DFT results

Task: estimate the HSE06 hybrid DFT result for In3CuAl3Ge2 [No. 189].
Answer: theoretical energy band gap 0.00 eV

Q: What does r2SCAN meta-GGA give for Pd5Cd [No. 12]?
A: The near-Fermi-level density of states (DOS, window half-width ≈ 0.4 eV) is 1.155 states/eV per atom, the Hill-averaged shear modulus GH is 47.22 GPa, the VRH Young's modulus is 129.2 GPa, the Poisson's ratio (Voigt–Reuss–Hill average) is 0.368, the longitudinal wave speed cL in a polycrystal is 4.442 km/s and the S-wave velocity of the polycrystalline material is 2.028 km/s.